orthorhombic Mg4CdZnN4 (space group Cmmm) by HSE06 → calculated minimum direct band gap 2.84 eV
Cs3MnBr5 (space group I4/mcm) by HSE06 → calculated minimum direct band gap 5.13 eV